AgAlSe2O8 in C2/m, #12
functional: hybrid DFT (HSE06)
remark: doubtful
hole mass (harmonic mean over directions): 3.986 m_e

Sn2CSi5 in Cmm2, #35
functional: DFT (r2SCAN)
volume: 20.4 Å³ per atom

CuGaTeS in Cc, #9
functional: B3PW91
calculated band gap: 1.92 eV

AgSn2InTe4 in P2/m, #10
functional: DFT-PBEsol
volume: 28.3 Å³ per atom

CdAg3 in Pm-3m, #221
functional: PET-OMAD-S (machine-learned potential)
volume: 17.3 Å³ per atom

Ti2Nb2CrN5 in R-3m, R-3m order with 14% unlike pairs
functional: HISS
calculated band gap: 0.00 eV

PbBi2HfO6 in R3, #146
functional: SCAN
formation energy: -1.96 eV per atom

Sc4Te3Se in Fm-3m, #225
functional: DFT (r2SCAN)
density: 5.441 g/cm³
mean distance to the nearest neighbour: 2.846 Å
lattice constant a: 11.61 Å

InAl4As4Sb in I-4m2, #119
functional: DFT (r2SCAN)
lattice constant a: 4.144 Å
lattice constant c: 29.31 Å
density: 4.250 g/cm³
mean distance to the nearest neighbour: 2.510 Å
shortest distance from In to its first shell of neighbours: 2.621 Å
longest distance from In to its first shell of neighbours: 2.621 Å

HfVSb in I4/mmm, #139, +1% (110) biaxial strain
functional: hybrid DFT (HSE06)
calculated band gap: 0.00 eV

GeSiC2 in R3m, #160, at 4.5 gigapascals
functional: rev-vdW-DF2
volume: 11.5 Å³ per atom

Sr2Ni3O5 in Cmmm, #65
functional: DFT (LDA)
density of states within about 0.2 eV of the Fermi level: 0.748 states/eV per atom
spin polarisation near the Fermi level: -30.49 %
largest spin moment on one atom: 0.352 μB

Mg5PrY2 in I4/mmm, at 4.5 GPa
functional: DFT-PBEsol
net magnetic moment: 0.28 μB per atom

YInCu2Te4 in P2/m
functional: DFT (r2SCAN)
mean distance from the In site to its 6 nearest neighbours: 3.016 Å

Zr2VNi4Si4 in Imm2, #44
functional: DFT (r2SCAN)
formation energy: -0.78 eV per atom

MoCoSi in F-43m, #216
functional: hybrid DFT (HSE06)
volume: 13.8 Å³ per atom

Ag6O2ClBr in Cmmm, #65
functional: DFT-PBEsol
formation energy: -0.11 eV per atom

Ti4Fe5Ga in P4/mmm, #123
functional: PET-OMat-S (machine-learned potential)
lowest optical phonon at the zone centre (negative if imaginary): 74.10 cm⁻¹

CaPO3 in R-3, #148
functional: DFT (r2SCAN)
density: 3.853 g/cm³
mean distance to the nearest neighbour: 1.886 Å
lattice constant a: 5.294 Å
lattice constant c: 12.68 Å
mean distance from the P site to its 6 nearest neighbours: 1.882 Å

GeSeTe in I212121
functional: evGW0@r²SCAN
calculated smallest direct gap: 2.154 eV

MnCoZn2 in I4/mmm, #139, at 3 gigapascals
functional: SevenNet-l3i5 (machine-learned potential)
remark: doubtful: it relaxed to a cell whose proportions differ from the given one's by over 8%
volume: 12.6 Å³ per atom

Sr4SiGeO8 in Cmmm, #65
functional: DFT (r2SCAN)
remark: doubtful
hole mass (harmonic mean over directions): 1.427 m_e

VSn4 in I-42m, #121
functional: rMS-RPBEl
net magnetic moment: 0.00 μB per atom

Ti3Co3Ge2Si in P-62m, #189, -1% strain applied along the [11-20] axis
functional: DFT-PBEsol
net magnetic moment: 0.00 μB per atom